First-principles data

compound & symmetry & expt. & functional & rigidity modulus [GPa] & Young's modulus [GPa] \\
\hline
Cu$_5$PdLa$_2$ & #11 & - & DFT (r2SCAN) & 27 & 74 \\
PdNiTe & #62 & - & DFT (r2SCAN) & 41 & 112 \\
Cu$_9$Mg$_2$Dy & #194 & - & DFT (r2SCAN) & 47 & 125 \\
Sm2PdO4 & I4/mmm & - & DFT (r2SCAN) & 58 & 155 \\
HgSb2O6 & P-31m & - & DFT (r2SCAN) & 34 & 94 \\
AgLa & #62 & - & DFT (r2SCAN) & 15 & 41 \\
Ag$_7$Ir$_3$ & #65 & - & DFT (r2SCAN) & 32 & 90 \\
Tl$_7$Hg$_2$ & #164 & - & r²SCAN+rVV10 & 6 & 18 \\
Ti$_2$Ge & #189 & - & DFT (r2SCAN) & 81 & 203 \\
Zr3AsTe3 & P21/m & - & r²SCAN+rVV10 & 40 & 99 \\
Ca2InTaO6 & P21/c & - & DFT (r2SCAN) & 85 & 217 \\
Mn3Ni7 & C2/m & - & DFT (r2SCAN) & 90 & 232 \\
AlNb$_2$C MAX phase & - & shear modulus = 117 GPa, Young's modulus = 286 GPa & r²SCAN+rVV10 & 122 & 301 \\
V$_2$Pb$_3$O$_8$ & #14 & - & DFT (r2SCAN) & 23 & 60 \\
K2ZnSnSe4 & I-42m & - & DFT (r2SCAN) & 16 & 39 \\
chalcopyrite AlCuSe$_2$ & - & - & r²SCAN+rVV10 & 31 & 82 \\
Ga$_7$Cu$_8$SbO$_{16}$ & #12 & - & DFT-PBEsol & 54 & 144 \\
GdSiCl & P-3m1 & - & r²SCAN+rVV10 & 16 & 42 \\
ZrHfGe$_4$ & #38 & - & DFT (r2SCAN) & 78 & 191 \\
AgMgInTe3 & C2221 & - & r²SCAN+rVV10 & 13 & 36 \\
IrGa$_4$Mg$_3$Ag$_8$F$_{28}$ & #6 & - & DFT (r2SCAN) & 24 & 63 \\
Al$_5$Pt$_3$Y$_2$ & #72 & - & DFT (r2SCAN) & 32 & 88 \\
antiperovskite BiCa$_3$N & #221 & - & r²SCAN+rVV10 & 53 & 124 \\
Zr$_4$KTe$_8$ & #166 & - & r²SCAN+rVV10 & 13 & 31 \\